formula  system  functional  remark  result
clean Cu(111) compared with amorphous SiO2 with an OH density of 4.1 nm⁻²  initial uptake of trimethylaluminium after the inhibitor acetic acid (100 Pa; a full layer wherever it stays), precursor pressure at the surface 10 Pa  transition-state theory on r²SCAN+rVV10 (no better than guessing on published processes)  this method missed its lab check on sticking probabilities; first steps on ideal surfaces, not a film's selectivity; one patch of a glass that a learned potential made; the slab has a lower form; this approach missed its lab check on selectivity; uptake on Cu(111) is rough; uptake on SiO2 may be too low  lg of the substrate-to-substrate uptake rate ratio, Cu(111) divided by SiO2, T = 250 °C 0.6
free-standing Hf0.5Zr0.5O2 slab (parent phase: polar orthorhombic Pca21, orientation: (101), cation layers: 5)  adsorbate-free, polar along c, Hf and Zr ordered in alternate layers  r²SCAN+rVV10  not checked against measurements; it may have no barrier to the lower form; only metastable  mean QTAIM charge of the cations in cation plane 1 from the surface at the positive end of the polarization 2.58 e; mean QTAIM charge of the cations in cation plane 2 from the surface at the positive end of the polarization 2.65 e; mean QTAIM charge of the cations in cation plane 3 from the surface at the positive end of the polarization 2.67 e; mean QTAIM charge of the cations in cation plane 4 from the surface at the positive end of the polarization 2.65 e; mean QTAIM charge of the cations in cation plane 5 from the surface at the positive end of the polarization 2.58 e
gas-phase dissociative electron attachment e⁻ + GaH2(NMe2) → GaH(NMe2)⁻ + H  -  PBE0-D3(BJ)//ωB97X-D3(BJ)  not checked against measurements  Eth (thermochemical, 0 K) 2.08 eV
gaseous ScI⁻  doublet, anion of: scandium monoiodide  ωB97X-D3(BJ)  -  Sc–I distance 2.800 Å
pristine Pt(111)  one impact of a neutral 6.8 eV Xe atom, 30° off-normal incidence, aimed along a line 1.34 Å from one top-layer Pt atom and 1.09 Å from another, substrate temperature 0 K, depths relative to the highest substrate atom, negative above it  r²SCAN molecular dynamics  one trajectory, not a mean  projectile kinetic energy at 1.3 fs 6.86 eV; projectile kinetic energy at 24 fs 6.91 eV; projectile kinetic energy at 44.4 fs 6.91 eV; projectile kinetic energy at 64.9 fs 6.56 eV; projectile kinetic energy at 87.4 fs 3.67 eV; projectile kinetic energy at 93 fs 2.89 eV
bare W(110)  reaction Mo(NtBu)2(NMe2)2 → Mo(NtBu)(NMe2)2* + NtBu* (Mo(NtBu)2(NMe2)2 = bis(tert-butylimido)bis(dimethylamido)molybdenum) at a full inhibitor layer of aniline (bound by aniline → C6H6N* + ½ H2; 2.0 per nm²), 1.48 nm² cell, gas at 10 Pa  transition-state theory on r²SCAN+rVV10  not checked against measurements; an unconfirmed saddle; with estimated vibrations  log10 of the frequency factor for reaction of the adsorbed molecule in s⁻¹ at 250 °C 9.2; common logarithm of the forward reaction rate coefficient (per second, from the adsorbed state) at 250 °C -13.2
Si2Cl6(ads) on clean Cu(111)  intact molecule, surface coverage 1.14 nm^-2  r²SCAN+rVV10  this method missed its lab check; at best metastable, as a reacted form is lower in r2SCAN+rVV10  adsorption energy, negative when adsorption is favourable -0.67 eV
monoclinic HfO2(001) between TaC(001) electrodes  O atom (bonded to 2 Hf at 2.03 to 2.04 Å and 1 Ta at 2.14 Å; 2.1 Å into the monoclinic HfO2(001) from the electrode's outer plane) in a stack  LAK ΔSCF on r²SCAN geometries  atoms' shifts narrowly missed their lab check; one small model of the interface; the oxide's binding energies are probably too high  O 1s XPS peak position in binding energy (EF = 0, calibrated to one measured peak) 530.82 eV